Compound	Case	Method	Remark	Result
bare AlN(10-10)	ordered monolayer of the thiol C6HF5S (R-SH → RS* + H*, R = pentafluorophenyl, H* on a surface anion)	r²SCAN+rVV10 on rev-vdW-DF2 geometries	not checked against measurements; a small difference, which magnifies errors	incremental reaction energy per added molecule (2.59 → 3.24 nm⁻², negative if exothermic) -4.0 eV; incremental reaction energy per added molecule (3.24 → 4.32 nm⁻², negative if exothermic) -2.0 eV
lone Cu adatom on stepped Re(0001) at the B step (triangular microfacet)	-	PBEsol	the same calculation in r2SCAN+rVV10 missed its lab check on metal adatoms	E_ads(step foot) relative to the gas-phase atom (negative = exothermic) -4.147 eV
clean Cu2O(111)	Ga atom (in C4H10Ga; bonded to 2 C, and to 2 O of the surface) of reacted GaEt3 (split into C4H10Ga (on O) and C2H5CuO (with CuO from the slab, with no bond to the surface)), areal coverage of 0.81 per square nanometer	r²SCAN on r²SCAN+rVV10 geometries	another termination may be more stable; the surface is metastable, as it has a lower form; includes a rearrangement of the slab; other products may be lower	ground-state Bader charge of Ga 1.44 e; Bader charge on core-ionised Ga, counting the hole's positive charge 1.73 e; Bader electrons gained by the adsorbate upon core-hole creation (overestimates the charge transfer) 0.25
hydroxylated m-HfO2(-111) with 2.3 terminal and 2.3 bridging OH groups per nm²	band of the torsion of OH bonded to Hf (mixed with the motion of the slab's own bonds; one mode per cell) at the reacting site before the step O-H* + Si2Cl6 → O-Si(SiCl3)Cl2* + HCl (SiCl3 = trichlorosilyl), cell area 1.3 nm²	PBEsol	such values missed their lab check in r2SCAN+rVV10; less sure, as it couples to atoms that were held	harmonic vibrational wavenumber ν̃ 553 1/cm